Q: What does r²SCAN+rVV10 give for Ta0.53Ti0.19Nb0.17Zr0.11Ox glass (remark: a learned potential made the glass)?
A: The material density is 6.261 g/cm³, the elastic modulus (E) is 99.5 GPa, the average cation coordination number is 5.82, the mean bond length is 1.979 angstrom and the per-atom formation energy is -3.11 eV per atom.

Task: estimate the r²SCAN+rVV10 result for Zn0.5Sn0.2Al0.16W0.14Ox glass (remark: a learned potential made the glass).
Answer: material density 5.697 g/cm³, elastic modulus (E) 94.9 GPa, average cation coordination number 4.75, mean bond length 1.953 angstrom and per-atom formation energy -2.00 eV per atom

Task: estimate the r²SCAN with HSE06's shift result for Al0.61Si0.34Ti0.05Ox glass (remark: a learned potential made the glass).
Answer: n at 633 nm 1.640

Task: estimate the r²SCAN with HSE06's shift result for Si0.71Al0.18B0.11Ox glass (remark: a learned potential made the glass).
Answer: calculated Tauc gap 7.08 eV and n at 633 nm 1.502

Task: estimate the r²SCAN+rVV10 result for Si0.57Ca0.17Al0.14Ti0.12Ox glass (remark: a learned potential made the glass).
Answer: material density 2.650 g/cm³, elastic modulus (E) 73.0 GPa, average cation coordination number 4.49, mean bond length 1.861 angstrom and per-atom formation energy -3.12 eV per atom